Calculated properties

[r2SCAN+D3(BJ)] tetragonal NbPd2(100) surface (space group I4/mmm), 8.4 Å slab: specific surface energy = 2.97 J m⁻²